First-principles data

Compound & Symmetry & System & Theory & Remark & Result \\
\hline
an N dangling bond (backed by three Ga) near the interface of SiO2 on GaN(1-100) & - & 0.7 Å into the GaN from interface 2, total charge 0, reaction: N• + H2 → N-H + H & LC-ωPBE & one path at one site in one model; not checked against measurements & formation energy of the initial state from the neutral dangling bond and gas-phase H$_{2}$ 0.02 eV; TS energy referenced to the separated reactants, neutral dangling bond and gas-phase H$_{2}$ 0.31 eV; final-state energy, E$_{FS}$, with the bare neutral dangling bond and H$_{2}$ in the gas phase as the energy zero -0.51 eV; ΔE(∞), reactants and products each at infinite separation -0.53 eV \\
dissociation of adsorbed OSiO into SiO* and O* on Al-terminated θ-CuAl$_{2}$(001) & - & - & harmonic transition-state theory on RPBE//rev-vdW-DF2 & the surface itself rearranges & log10(k$_{1}$/s⁻¹), forward step, T = 200 °C 6.9; log10(k$_{1}$/s⁻¹), forward step, T = 300 °C 8.0; log10(k$_{1}$/s⁻¹), forward step, T = 400 °C 8.8 \\
an O vacancy near the interface of amorphous HfO2 on amorphous InGa3Zn2O8 & - & 6.3 Å into the amorphous InGa3Zn2O8 from interface 2, total charge +1, reaction: H in the O vacancy → the vacancy + H on a nearby anion & r2SCAN + transition-state theory with a kT/h prefactor & one path at one site in one model; not checked against measurements & log₁₀ of the forward reaction rate (s⁻¹) including zero-point energy at 125 °C -1.9; log₁₀ of the forward reaction rate (s⁻¹) including zero-point energy at 400 °C 4.4; log10 k_−1 (k_−1 in s⁻¹, reverse step, ZPE-corrected) at 125 °C -8.5; log10 k_−1 (k_−1 in s⁻¹, reverse step, ZPE-corrected) at 400 °C 0.5 \\
Si(CF$_{3}$)F$_{2}$⁻(g) → SiF$_{2}$(g) + CF$_{3}$⁻(g) & - & - & ωB97M-V//ωB97X-D3(BJ) & not checked against measurements & fragmentation energy at 0 K 2.28 eV \\
diamond cubic Si & Fd-3m & Ga on Si's site next to Ga on Si's site, charge -1, spin 1/2, about D3d symmetry, nucleus: Si with 4 Si at 2.36 Å, 4.39 Å from the atom with the most spin, mean of 6 alike & DD-PBE0 on HSE06 geometries & the isotropic part lacks core polarization & ²⁹Si a$_{iso}$ 1.62 MHz; axial spin-dipolar term b of the ²⁹Si A-tensor (A∥ = a$_{iso}$ + 2b) -0.23 MHz \\
A15 Mo$_{3}$Sn & - & (111) surface orientation, in-plane transport direction orthogonal to [10-1], no grain boundaries, purely diffuse surface scattering & r2SCAN + a Boltzmann size-effect model & not checked against measurements; its bulk resistivity comes from a calculation that missed its lab check & electrical resistivity as a 5 nm thin film at 295 K 26.5 μΩ cm; electrical resistivity as a 10 nm thin film at 295 K 22.0 μΩ cm; electrical resistivity as a 20 nm thin film at 295 K 19.7 μΩ cm \\
*CH$_{2}$CCH$_{2}$ → *CH$_{2}$CCH + *H on NiSi$_{2}$(111) (Si-terminated) & - & - & r2SCAN+rVV10//rev-vdW-DF2 & the same calculation in rev-vdW-DF2 missed its lab check & forward activation barrier from the adsorbed reactant 1.73 eV; E$_{a}$,app (from the gas-phase reactant) -0.59 eV \\
gas-phase reaction cyclo[CH2CH2CH2CH2CH2] → cyclo[CH2CH2CH2CH2CH] + H & - & - & a collision-limit estimate on CCSD(T)//PBE0-D3(BJ) with Lindemann falloff & not checked against measurements & log10 of the upper-bound first-order rate constant (s⁻¹) at 300 °C under 100 Pa of N$_{2}$ -18.7 \\
amorphous SiO2 with 4.1 OH per nm² & - & C atom (in a molecule with no bond to the surface; bonded to 3 H and C) of intact adsorbed BuPO3H2, coverage 0.69 per nm² & r2SCAN ΔSCF on r2SCAN+rVV10 geometries & not checked against measurements; one small patch, and a learned potential made the glass; the surface is metastable, as it has a lower form & core-level C 1s binding-energy shift (relative to C bonded to 3 H and C in gaseous BuPO3H2) -0.85 eV; initial-state part of the C 1s shift (relative to C bonded to 3 H and C in gaseous BuPO3H2) -0.09 eV; final-state (screening) part of the C 1s shift (relative to C bonded to 3 H and C in gaseous BuPO3H2) -0.76 eV \\
gas-phase reaction Mo(O)Me4 → Mo(O)Me3 + Me & - & - & CCSD(T)//PBE0-D3(BJ) & - & ΔH$_{diss}$(298 K) of the bond 146.7 kJ mol⁻¹ \\
gaseous Hf(MeCp)2(OMe) & - & name: methoxobis(methylcyclopentadienyl)hafnium & binary-encounter-Bethe (BEB) theory on Hartree-Fock orbitals with an ωB97M-V threshold & not checked against measurements; Hartree-Fock's electronic state may differ from DFT's & total electron-impact ionization cross section at 8 eV 0.860 Å²; total electron-impact ionization cross section at 10 eV 2.19 Å²; total electron-impact ionization cross section at 12 eV 4.12 Å²; total electron-impact ionization cross section at 15 eV 7.29 Å²; total electron-impact ionization cross section at 20 eV 14.5 Å²; total electron-impact ionization cross section at 30 eV 25.2 Å² \\
monoclinic hafnium oxide & P2$_{1}$/c & nearest-neighbor F$_\text{O}$–N$_\text{O}$ pair, charge -1, spin 1/2, on the O site with 4 Hf at a mean 2.20 Å and the O site with 3 Hf at a mean 2.08 Å, about C1 symmetry, nucleus: N with 4 Hf at 2.11 to 2.19 Å, part of the defect, 4.56 Å from the atom with the most spin & r2SCAN on HSE06 geometries & - & ¹⁴N NQCC 0.44 MHz; atomic spin population (Voronoi partitioning) 0.001 electrons \\
free pair of neutral helium and manganese atoms & - & pair energy minus the sum of the isolated-atom energies, lowest state found & scalar-relativistic CCSD(T) & not checked against measurements & interatomic potential at 1.2 Å 6.235 eV; interatomic potential at 1.3 Å 4.352 eV; interatomic potential at 1.4 Å 3.146 eV; interatomic potential at 1.5 Å 2.356 eV; interatomic potential at 1.6 Å 1.823 eV; interatomic potential at 1.8 Å 1.166 eV \\
the gas-phase dissociative ionization e⁻ + BMe2(OH2) → BMe(OH2) + CH3⁺ + 2 e⁻ & - & - & CCSD(T)//ωB97X-D3(BJ) & not checked against measurements; a ligand is only loosely held, with no true bond & reaction threshold energy from thermochemistry at 0 K 12.88 eV \\
tungsten vacancy in amorphous WN & - & site average & r²SCAN & not checked against measurements; a learned potential made the glass; sites were chosen for an easy hop of the host's atom & energy to form the vacancy, with the removed W atom placed in bulk W 1.22 eV \\
the first transition state in the aqueous cleavage of the Si-N bond of Si(OSi(OH)3)(OH)2-NHSiH3 (a cluster model of nitride with silica on it) by HF & - & 3 further explicit waters, etchant at 1 mol/L, associative path; at this point: Si-F forms & ωB97M-V/SMD//B3LYP-D4 & - & Wiberg index of the scissile Si–N bond to the leaving group 0.51; central Si atomic charge (IAO) 1.90 e; charge of the departing N atom in the intrinsic atomic orbital basis -0.94 e; Si-F Wiberg bond order (forming bond) 0.17 \\
Ca-substituted perovskite SrZrO$_{3}$ (6 Ca on Sr sites per 8 formula units) & - & monodomain at 0 K and constant strain, one unstressed quasi-random configuration, SG P21/m, pseudocubic lattice parameters a ≤ b ≤ c & LDA & not checked against measurements & large-signal permittivity along a over ±1 MV/cm 44.9; induced dipole moment per unit volume along a at 1 MV/cm 3.88 μC cm⁻²; W$_{st}$ (1 MV/cm, E ∥ a) 1.93 J/cm³ \\
polar orthorhombic (Pca21) HfO2 with Ti on 6.25% of the cation sites & - & (001) film at -1% biaxial strain, one quasi-random Hf30Ti2O64 cell, single domain, axis 1 the long one and 3 along the polarization as counted from fluorite & r²SCAN & not checked against measurements & elastic modulus C11 407 GPa; elastic modulus C22 417 GPa; elastic modulus C33 419 GPa; elastic modulus C23 138 GPa; elastic modulus C13 114 GPa; elastic modulus C12 160 GPa \\
amorphous indium gallium zinc oxide with an atomic ratio of In:Ga:Zn = 1:1:4 & - & Ga atom (bonded to 5 O; 3.67 Å from the defect) at an O vacancy holding one H (charge +1; as H on metal; the missing O was bonded to 1 In and 3 Zn; nearest metals Zn at 1.9 Å, Zn at 1.9 Å, Zn at 1.9 Å, In at 2.4 Å and Zn at 3.4 Å) & LAK on r2SCAN geometries & such values missed their lab check; a learned potential made the glass & ⁷¹Ga quadrupolar coupling constant C_Q -12.9 MHz \\
hydroxylated wz-ZnO(0001) with a bridging OH density of 5.6 nm⁻², after 5.5 nm⁻² of the OH were replaced by Cl & - & A = 1.08 nm² per surface cell & r2SCAN+rVV10 & the polar slab has an unscreened field & E$_{HOMO}$ of the slab (vs. vacuum level) -7.37 eV; LUMO energy of the slab with respect to the vacuum level -5.63 eV \\
N penetration into Rh(111) & - & N coverage 5.3 nm⁻² (3 per cell), least strongly bound atom, lowest-energy subsurface site at depth ≤ 2.15 Å → lowest-energy site at depth 2.15–4.3 Å, others stay on the surface & BEEF-vdW + harmonic transition-state theory on rescaled rev-vdW-DF2 geometries and vibrations & not checked against measurements & log₁₀(k/s⁻¹) at 200 °C -7.4; log₁₀(k/s⁻¹) at 300 °C -3.8; log₁₀(k/s⁻¹) at 400 °C -1.3 \\
gas-phase dissociative electron attachment e⁻ + InMeF → InMe + F⁻ & - & - & B2GP-PLYP-D3(BJ)//ωB97X-D3(BJ) & not checked against measurements & reaction threshold energy from thermochemistry at 0 K 0.24 eV \\
free-standing pristine monolayer InSe & - & - & r2SCAN+rVV10 & - & ε$_{HOMO}$ relative to E$_{vac}$ -6.32 eV; LUMO level (vacuum level = 0) -4.19 eV \\
beta-silicon nitride & - & nearest-neighbor Al$_\text{Si}$–H$_\text{i}$ pair, charge -1, spin 1/2, about Cs symmetry, nucleus: N with 2 Si at 1.70 Å and 1 Al at 1.84 Å, 2.37 Å from the atom with the most spin & DD-PBE0 on HSE06 geometries & this charge is never the stable one; the sign means little, as η is near 1 & ¹⁴N NQCC -1.58 MHz \\
SiOC(CH$_{3}$)(CHC(CH$_{3}$)(O))_ad → acac_ad + Si_ad on ruthenium (0001) & - & acac: acetylacetonate & RPBE//rev-vdW-DF2 & not checked against measurements & ΔE$_{rxn}$ (species adsorbed separately) -0.04 eV \\
N interstitial in an Ru(0001)-electroded amorphous HfO$_{2}$ stack & - & 1.0 Å from the outermost atomic plane of the electrode at interface 1, 10.5×10¹³ cm⁻² & r²SCAN & one site in one model; not checked against measurements & E^f at E$_{F}$ of the metal electrode, vs. N$_{2}$ molecules -1.42 eV \\
intrinsic stacking fault parallel to (111) in randomly alloyed cubic (zinc-blende) Cd$_{0.5}$Mg$_{0.5}$Te & - & solute atoms not allowed to segregate & HSE06 on r2SCAN geometries & the same calculation in r2SCAN missed its lab check & stacking fault energy 2.9 mJ/m² \\
gaseous Co(SiH3)(CO)4 & - & name: tetracarbonyl(silyl)cobalt & ωB97X-D3(BJ) & - & zero-point energy E$_{ZP}$ 1.639 eV \\
SiI$_{3}$CH$_{2}$CHCH$_{2}$* dissociation to SiI$_{2}$CH$_{2}$CHCH$_{2}$* + I* on Si-terminated PtSi(011) (cell axes ordered b < a < c) & - & - & rev-vdW-DF2 & not checked against measurements & ΔE$_{rxn}$ (species adsorbed separately) -1.45 eV \\
a-TiO$_{2}$ slab with 4.1 surface OH per nm² & - & H2O adsorbed on a full inhibitor layer of bis(dimethylamino)dimethylsilane (bound by SiMe2(NMe2)2 + H* → SiC4H12N* + C2H7N; 2.0 per nm²), slab cell with a surface area of 1.46 nm² & transition-state theory on HSE06-D3(BJ)//r2SCAN+rVV10 & r2SCAN+rVV10 missed its lab check on layers' densities and losses; one patch of a glass that a learned potential made & Arrhenius activation energy of molecular desorption at 250 °C 0.55 eV; log10[k$_{des}$,mol (s⁻¹)] at 150 °C 10.2; log10[k$_{des}$,mol (s⁻¹)] at 250 °C 11.4; log10[k$_{des}$,mol (s⁻¹)] at 350 °C 12.3; log10[k$_{des}$,mol (s⁻¹)] at 450 °C 12.9 \\
the reaction Si3H8* + F* → SiH3SiH2SiH2* + HF* on Si-terminated C54-TiSi2(111) & - & - & rev-vdW-DF2 & not checked against measurements & ΔE$_{rxn}$ (species adsorbed separately) 0.77 eV \\
tetragonal LaNi$_{2}$Sn$_{2}$ & I4/mmm & r2SCAN lattice parameters and atomic positions & PBEsol & - & average Fermi velocity 4.97 ×10⁵ m/s \\